Simulation summary

formula  system  functional  largest pinhole diameter after desorption of the least strongly bound molecule [Å]  vdW surface coverage fraction  D_max of the openings in the layer [Å]  mean height of the topmost atoms of the molecules above the surface [Å]
bare W(110)  full inhibitor layer of pyridine (bound by pyridine → C5H4N* + ½ H2), 1.48 nm² cell, 4.7 molecules per nm²  r2SCAN+rVV10  2.1  0.95  1.1  5.1